DFT results

RbN₃ (space group No. 123); DFT (PBEsol); electron effective mass m* 0.62 m_e
Ca2Ta2O7 (space group Fd-3m); DFT (PBE) (remark: without LO-TO splitting); maximum zone-center phonon frequency (no LO-TO splitting) 876 cm-1
K2TaNbO6 (space group R3m), +2.25% biaxial strain in the (0001) plane; r2SCAN meta-GGA (remark: doubtful); hole conductivity effective mass (directional harmonic mean) 1.661 m_e
Pd₂PSb₂Br (space group No. 4); LAK (remark: doubtful: it includes the strain energy of another functional's geometry); E_f -0.25 eV per atom